According to PBE, ordered Cd₀.₅Hg₀.₅Se (112̄0) (P3m1, no. 156) (slab thickness = 8.8 Å) has an ionization energy of 5.7 eV.

According to SCAN, silver replacing palladium (next to 4 Pd and 8 Ti) in Ti₂Pd₃ (Cmcm, no. 63) (x_Ag = 16.7%) has a density of states within about 0.4 eV of the Fermi level of 0.714 states/eV per atom.